1. bond cleavage in HCOOH* yielding COOH* and H* on the (0001) facet of Ru after preadsorption of 1.3 C5H4Et per nm², 1.59 nm² cell: RPBE//rev-vdW-DF2 (remark: the clean surface's cell may differ in width) change in apparent activation energy relative to the clean surface, both measured from the gas phase 0.13 eV
2. amorphous Si3N4 with surface densities of 4.3 NH2 and 4.3 NH per nm², reaction C5H9O2* + H* → tBuCOOH at a full inhibitor layer of pivalic acid (bound by tBuCOOH + NH2* → C5H9O2* + NH3; 3.4 per nm²), 1.16 nm² cell: transition-state theory on rev-vdW-DF2//r2SCAN+rVV10 (remark: r2SCAN+rVV10 missed its lab check on layers' densities and losses; a higher saddle may lie on the way; its edge-sharing tetrahedra may be unusually reactive; one patch of a glass that a learned potential made; the loss may only thin the layer; the slab has a lower form) log₁₀ of the net reaction rate per surface site (s⁻¹) at 150 °C, side reactions ignored -22.6, log₁₀ of the net reaction rate per surface site (s⁻¹) at 250 °C, side reactions ignored -14.9, log₁₀ of the net reaction rate per surface site (s⁻¹) at 350 °C, side reactions ignored -10.0, log₁₀ of the net reaction rate per surface site (s⁻¹) at 450 °C, side reactions ignored -6.7
3. NH2 adsorbed on (112)-oriented, Si-terminated tetragonal MoSi2 after prior adsorption of 9.7 N atoms/nm², 1.24 nm² cell: rev-vdW-DF2 (remark: this method missed its lab check on clean surfaces; the surface itself rearranges; the layer has a lower arrangement that the search missed; may include a further rebuilding of the surface) formation energy w.r.t. NH3(g) + H2(g) -1.49 eV, adsorption energy penalty vs. the clean surface (positive = weaker binding) -0.49 eV
4. P21/c monoclinic HfO2 with cation-site Nb (12.5%) and anion-site N (6.25%), stress-free, one quasi-random Hf28Nb4O60N4 cell: HSE (remark: not checked against measurements) orientationally averaged ε_∞ 4.66
5. gaseous AlCl3(NHMe2)⁺, doublet, in loosely held pieces, cation of: trichloro(dimethylamine)aluminium: ωB97X-D3(BJ) energy of zero-point vibrations 2.621 eV
6. ferroelectric orthorhombic hafnium oxide, Au interstitial defect (Au(i)): DD-RSH-CAM (remark: a lower state may be missing; spin-orbit coupling matters here, and is left out; the carriers may be the host's own; less sure for a partly filled d or f shell; a charge may not be stable; this method missed its lab check) trap level E_t − E_v (4+/3+) 0.84 eV, trap depth E_c − E_t (4+/3+) 6.26 eV, trap level E_t − E_v (3+/2+) 2.23 eV, trap depth E_c − E_t (3+/2+) 4.87 eV, trap level E_t − E_v (2+/+) 2.37 eV, trap depth E_c − E_t (2+/+) 4.73 eV
7. first transition state in the aqueous cleavage of the Si-C bond of Si(OH)3-CH2SiH3 (a cluster model of SiC or SiCO) by HF, 1 further explicit water, etchant at 1 mol/L, dissociative path; at this point: Si-C breaks and 2 H transfers: B3LYP-D4/C-PCM internuclear distance of the scissile Si–C bond to the leaving group 1.962 Å, imaginary frequency magnitude 145 1/cm
8. zinc sulfide (F-43m), glide on (111) with slip vector 1/6[11-2], in the glide set, with 10×10²⁰ free holes per cm³: PBEsol on r2SCAN geometries (remark: not checked against measurements) unstable stacking fault energy γ_usf with relaxation only normal to the slip plane 738 mJ/m², GSFE at full slip (normal relaxation only) 14.1 mJ/m²
9. the gas-phase dissociative ionization e⁻ + SiH(vinyl) → Si(vinyl) + H⁺ + 2 e⁻: B2GP-PLYP-D3(BJ)//ωB97X-D3(BJ) (remark: not checked against measurements) E_th (thermochemical, 0 K) 16.75 eV
10. amorphous form of InGaZnO4, Ga atom (neighbours O at 1.83, 1.83, 1.87 and 1.88 Å; nearest metal Ga at 2.96 Å; 2.4 Å from the defect) at interstitial H (charge +1; as a hydroxyl; nearest metals Ga at 2.4 Å, Zn at 2.5 Å, Zn at 2.7 Å, Zn at 2.8 Å and Ga at 3.0 Å): LAK on r2SCAN geometries (remark: such values missed their lab check; a learned potential made the glass) quadrupole interaction constant C_Q of the ⁷¹Ga nucleus 14.6 MHz, asymmetry parameter η of the electric field gradient tensor 0.63
11. bare copper(111) versus amorphous SiO2, OH coverage 4.1 nm⁻², initial uptake of bis(cyclopentadienyl)dihydridomolybdenum with no inhibitor, precursor at 10 Pa: transition-state theory on r2SCAN+rVV10 (no better than guessing on published processes) (remark: this method missed its lab check on sticking probabilities; first steps on ideal surfaces, not a film's selectivity; one patch of a glass that a learned potential made; the limits are for a further step that takes 1 s or no time; the slab has a lower form; this approach missed its lab check on selectivity; uptake on Cu(111) may be too high; uptake on SiO2 may be too high) lower limit of the common logarithm of the Cu(111)-to-SiO2 uptake-rate ratio at 150 °C 0.0, lower limit of the common logarithm of the Cu(111)-to-SiO2 uptake-rate ratio at 250 °C 4.7, upper limit of the log10 uptake-rate ratio Cu(111)/SiO2 at 150 °C 7.5, upper limit of the log10 uptake-rate ratio Cu(111)/SiO2 at 250 °C 6.9
12. non-crystalline Al2O3 carrying 7.2 fluorine atoms per nm² of surface, surface Al atom (bonded to F and 4 O, and to S of the adsorbate; 1.8 Å below the adsorbate-free surface's top heavy atom) beside intact adsorbed H2S, coverage 0.90 per nm²: HSE06 ΔSCF on r2SCAN+rVV10 geometries (remark: its lab check passed, but had no case like this; one small patch, and a learned potential made the glass; the surface is metastable, as it has a lower form; a bond of the surface opens) Al 2p3/2 binding energy shift relative to the substrate peak 0.54 eV
13. α-cristobalite SiO2(101) with 4.9 single silanols per nm², band of the skeletal bend at C bonded to Mo and O (mixed with the skeletal bend at Mo bonded to five C and O; the highest in wavenumber of 4 such; 2 modes per cell) at the reacting site after the step Mo(CO)6 → Mo(CO)5* + CO, 1.6 nm² cell: r2SCAN+rVV10 (remark: not checked against measurements; the product may have lower forms) surface-normal component of the infrared intensity per cell 11 km/mol
14. pristine Mo(110), surface Mo atom (bonded to H and 10 Mo, and to 2 C and Mo of the adsorbate; 0.1 Å above the adsorbate-free surface's top heavy atom) beside reacted Mo(C6H6)2 (split into C12H11Mo (on Mo) and H (on Mo)), coverage 0.89 per nm²: RPBE ΔSCF on r2SCAN+rVV10 geometries (remark: its lab check passed, but had no case like this; other products may be lower) Mo 3d5/2 BE (vs. E_F, one-point calibration to experiment) 227.96 eV, Mo 3d5/2 binding energy shift relative to the substrate peak 0.06 eV
15. amorphous In-Ga-Zn-O (In:Ga:Zn = 1:3:2), In atom (bonded to 5 O at 2.09 to 2.23 Å), defect-free, quenched sample 3: LAK on r2SCAN geometries (remark: such values missed their lab check, which had only other elements; a learned potential made the glass) ¹¹⁵In quadrupole coupling C_Q (eQV_zz/h) -118 MHz
16. reaction Rh(C2H4)2(Cp)* → Rh(C2H4)2* + (Cp)* on Rh(111) precovered with 12.7 H per nm², 1.57 nm² cell: RPBE//rev-vdW-DF2 (remark: any barrier to entering the layer is left out; DFT didn't follow the whole path; the saddle is mainly another motion than the bond's breaking) apparent activation energy relative to the gas-phase reactant 1.27 eV